First-principles data

DFT-r2SCAN predicts that monoclinic intermetallic MgGa$_{5}$ (#12) has a N(E) within ~0.2 eV of E$_{F}$ of 0.327 states/eV per atom.
DFT-HSE06 predicts that a two-dimensional (2D) nanosheet of hafnium platinum sulfide Hf$_{3}$PtS$_{8}$ has a theoretical max. energy gap near E$_{F}$ of 2.047 eV and a theoretical E$_{LUMO}$ − E$_{HOMO}$ of 2.047 eV.